Calculated properties

At the LDA level, Pd7Ti2 (C2/m, No. 12) (remark: doubtful: it includes the strain energy of another functional's geometry) shows a formation energy from the elements of -0.33 eV atom⁻¹. At the r²SCAN+rVV10 level, Sn2NiSrGe (I4mm, No. 107) shows a formation energy from the elements of -0.48 eV atom⁻¹. At the TM level, PtNiRu4Ta2 (P4/mmm, No. 123) (remark: doubtful: it includes the strain energy of another functional's geometry) shows a formation energy from the elements of -0.36 eV atom⁻¹. According to AM05, BaCu3InS4 (Ama2) (remark: doubtful: it includes the strain energy of another functional's geometry) has a formation energy from the elements of -0.71 eV atom⁻¹. At the PBEsol level, Cd7S5SeTe (R3m) shows a formation energy from the elements of -0.47 eV atom⁻¹. At the r2SCAN level, Be7HgS5Se3 (P3m1, No. 156) shows a formation energy from the elements of -0.92 eV atom⁻¹. According to PBEsol, NiAg2GeSe4 (Pmn21, No. 31) has a formation energy from the elements of -0.12 eV atom⁻¹. At the LDA level, Rh8HfCd3 (P3m1, No. 156) (remark: doubtful: it includes the strain energy of another functional's geometry) shows a formation energy from the elements of -0.16 eV atom⁻¹. According to r2SCAN, Sr3Mg2Ag2Sb4 (P-3m1) has a formation energy from the elements of -0.90 eV atom⁻¹. According to RPA@r²SCAN, lithium aluminum diselenide (R3m, No. 160) has a formation energy from the elements of -1.19 eV atom⁻¹. At the HSE06 level, AlNiCoTi (P4222, No. 93) (remark: doubtful: it includes the strain energy of another functional's geometry) shows a formation energy from the elements of -0.38 eV atom⁻¹. According to PBEsol, Sn4Cu2Ag (C2/m, No. 12) has a formation energy from the elements of -0.01 eV atom⁻¹. At the HSE06+D3(BJ) level, NbHf2S3Te3 (P3m1, No. 156) (remark: doubtful: it includes the strain energy of another functional's geometry) shows a formation energy from the elements of -1.16 eV atom⁻¹. According to vdW-DF-cx, Ni3N2 (R-3c) has a formation energy from the elements of 0.18 eV atom⁻¹. At the PBEsol level, ZnMgGeO4 (Cm, No. 8) shows a formation energy from the elements of -1.89 eV atom⁻¹. At the MACE-MPA-0 (machine-learned potential) level, Ga4SbAs3 (Cm, No. 8) shows a formation energy from the elements of -0.28 eV atom⁻¹. At the PET-OMat-S (machine-learned potential) level, Cu3V (Pm-3m, No. 221) shows a formation energy from the elements of 0.26 eV atom⁻¹. At the PBEsol level, caesium hexafluoroiridate(IV) (P-3m1, No. 164) shows a formation energy from the elements of -2.21 eV atom⁻¹. At the PBEsol level, Pt7Ti (Fm-3m, No. 225) shows a formation energy from the elements of -0.42 eV atom⁻¹. At the WC level, Al4Ga3InN2P6 (Cm, No. 8) (remark: doubtful: it includes the strain energy of another functional's geometry) shows a formation energy from the elements of -0.33 eV atom⁻¹. According to SevenNet-0 (machine-learned potential), MnSrSi (P4/nmm, No. 129) has a formation energy from the elements of -0.31 eV atom⁻¹. According to SCAN+rVV10, GaInNi6N (P42/mmc, No. 131) (remark: doubtful: it includes the strain energy of another functional's geometry) has a formation energy from the elements of -0.17 eV atom⁻¹. At the RPA@r²SCAN level, GaCdCuIr (I-4m2, No. 119) shows a formation energy from the elements of -0.07 eV atom⁻¹. According to r2SCAN, Sr2MgHg3 (Cm) has a formation energy from the elements of -0.47 eV atom⁻¹. At the rSCAN level, Na2InBiBr6 (R3) (remark: doubtful: it includes the strain energy of another functional's geometry) shows a formation energy from the elements of -1.30 eV atom⁻¹. According to PET-OMat-S (machine-learned potential), RuPrNaH6 (P42/mmc, No. 131) has a formation energy from the elements of -0.48 eV atom⁻¹. At the MACE-MPA-0 (machine-learned potential) level, PdZrGe2 (P4/nmm, No. 129) shows a formation energy from the elements of -0.63 eV atom⁻¹. According to AM05, Ru6Sc2C (Fm-3m, No. 225) (remark: doubtful: it includes the strain energy of another functional's geometry) has a formation energy from the elements of -0.17 eV atom⁻¹. According to HSE06, SnRu6Hf (P4/mmm, No. 123) (remark: doubtful: it includes the strain energy of another functional's geometry) has a formation energy from the elements of 0.00 eV atom⁻¹. According to r2SCAN, Ga5P2BiSb2 (R3m, No. 160) has a formation energy from the elements of -0.21 eV atom⁻¹. According to PBEsol, MnSc6As2 (P-62m, No. 189) has a formation energy from the elements of -0.72 eV atom⁻¹. At the N12 level, ZrVMo2N4 (P-1) (remark: doubtful: it includes the strain energy of another functional's geometry) shows a formation energy from the elements of -0.72 eV atom⁻¹.